At the r²SCAN level, monoclinic La$_{2}$RhGa$_{2}$ (C2/m, #12) shows a mean Bader basin volume (La) of 24.5 Å³, a mean Bader basin volume (Rh) of 24.7 Å³ and a mean Bader basin volume (Ga) of 25.0 Å³.